[PBEsol] SrCaPBr [P4/mmm], (110) surface, 9.2 Å film: conduction band minimum below the vacuum level = 2.80 eV
[SCAN] ferroelectric LiTaO3 [R3c], neutral Ta-on-Li antisite, 40-atom cell: total spin magnetic moment of the cell = 2 μ_B, largest local magnetic moment (spin contribution) = 0.704 μ_B
[PBE] rutile MgF2, Sb replacing Mg, (001)-oriented, in-plane biaxial strain of +1.5%, 1 of 8 sites doped: unit-cell parameter a = 4.754 Å, unit-cell parameter c = 3.232 Å, ⟨d⟩ from the doped site to its 6 NNs = 2.339 Å, relative change in mean atomic volume = 5.687 %
[MACE-MPA-0 (machine-learned potential)] orthorhombic CaCl2 [Pnnm], (001) surface, 8.2 Å film (remark: doubtful): surface formation energy = 0.33 J m-2
[PBEsol] Pt2Mo-type VNi2 [Immm]: DOS within ~0.2 eV of EF = 0.855 states/eV per atom, average Fermi velocity = 3.478 10⁵ m/s
[RPBE] Fe2CoPt2Mn2Ni [C2/m]: DOS within ~0.4 eV of EF = 1.058 states/eV per atom, spin polarization near the Fermi level = -35.29 %, largest local magnetic moment (spin contribution) = 3.406 μ_B
[PET-MAD-S 1.6 (machine-learned potential)] Zn4Si3GeN8 [P1]: GH = 90.21 GPa, modulus of elasticity (Hill average) = 231.6 GPa, maximum zone-centre phonon frequency ω_max of the modelled cell = 894.1 cm⁻¹, excess enthalpy over a mechanical mixture of P21/c ZnGeN2 and P21/c ZnSiN2 = 3.391 meV per atom, ν (Hill average) = 0.284, longitudinal wave speed cL in a polycrystal = 7.758 km s⁻¹
[LDA] SnBiSbS4, neutral antisite Bi on the Sb sublattice in a sheet, cell size N_atoms = 28 (remark: doubtful): ionization potential = 5.97 eV
[PBE] VN [P6_3/mmc]: enthalpy of formation = -1.12 eV atom⁻¹; vs expt.: VN (Fm-3m): formation enthalpy = -52 kcal/mol (298 K)
[CHGNet 0.3.0 (machine-learned potential)] α-Ti (0001) surface, thickness t = 11.3 Å: surface formation energy = 0.62 J m-2; vs expt.: Ti (P63/mmc): mean surface energy = 1.7 J/m²
[PBE] Ta2Mo2O11 [R-3m], sheet, 1 layer: ionization potential = 8.63 eV
[PBEsol] In6P4SbAs [C222]: atomic volume = 27.2 Å^3/atom
[MACE-MPA-0 (machine-learned potential)] ordered Mg0.5Zn0.5Se (11-20) surface [P3m1], thickness t = 6.2 Å: surface formation energy = 0.37 J m-2
[WC] rock-salt TiN [Fm-3m], (110) surface, 10.4 Å film: calculated band gap = 0.00 eV; vs expt.: bulk TiN (rock-salt (B1), Fm-3m): band gap = 0 eV (a metal, no gap)
[rev-vdW-DF2] Ag5CuSn2 [Pm], Sb replacing Sn (site 2 of 2), site fraction 1/8: DOS within ~0.4 eV of EF = 0.267 states/eV per atom
[MACE-MPA-0 (machine-learned potential)] HgInAlO4 [R3m] (remark: without LO-TO splitting): maximum zone-center phonon frequency (no LO-TO splitting) = 616 cm⁻¹
[AM05] rutile-type SiO2 (100) surface, thickness t = 6.3 Å: ionization potential = 8.66 eV; vs expt.: SiO2 (amorphous): ionisation energy = 9.4 eV
[PBEsol] Cu2TlTe2 [I4/mmm]: DOS within ~0.4 eV of EF = 0.345 states/eV per atom
[PBE] BC2As [Pmm2], neutral antisite C on the B sublattice, biaxial ε∥ = +1% on (100), 32 atoms/cell: DOS within ~0.4 eV of EF = 0.082 states/eV per atom
[PBEsol] TiGeSi2N4O2 [P1]: calculated band gap = 2.63 eV
[PBE+D3] GaS [R-3m], two-dimensional structure, thickness of 2 layers: conduction band minimum below the vacuum level = 3.51 eV
[LDA] CuFeI4 [P2/m], two-dimensional structure, 1L: magnetic moment per atom = 0.73 Bohr magnetons per atom
[PBE] Co4HfZrSi4 [Cmmm]: enthalpy of formation = -0.76 eV atom⁻¹
[PW91] Al, (110)-oriented slab, ~7 Å thick, outermost Al replaced by Ag: calculated band gap = 0.00 eV